Simulation summary

Cr4AlN3 (chromium aluminum nitride) (P6_3/mmc) was studied in DFT (LDA), where its magnetic moment per atom equals 0.63 Bohr magnetons per atom.
Within DFT-PBE, the Ir-Co compound IrCo (R-3m) (-1.6% (11-20) biaxial strain) is found to have a magnetic moment per atom of 0.00 Bohr magnetons per atom.
Within DFT (r2SCAN), CsRb3MnO4 (cesium rubidium manganese oxide) (P-1) is found to have a magnetic moment per atom of 0.33 Bohr magnetons per atom.
the V-Rh-Sn compound VRh2Sn (I4/mmm) (+1% equibiaxial strain in (001), other strain components zero) was studied in DFT (r2SCAN), where its magnetic moment per atom equals 0.48 Bohr magnetons per atom.